hybrid DFT (HSE06) run on ScAgTe2 (P-42_1m), (001) surface plane, 4.6 Å film finished: ionization potential (IP) = 6.20 eV
DFT-PBEsol run on BiInF6 (R-3) finished: ΔEf = -2.43 eV/atom
DFT (r2SCAN) run on ordered W1.5Mo1.5Ni (P4mm), neutral antisite nickel on the molybdenum sublattice (Ni_Mo) (next to 6 Mo, 4 Ni and 2 W), 32-atom cell finished: mean outward NN displacement Δr around the defect = -0.059 angstrom, largest host-atom relaxation distance = 0.094 angstrom
hybrid DFT (HSE06) run on In2S3 (R-3c), (11-20) surface plane, 13.1 Å film finished: surface energy per unit area = 0.49 J m-2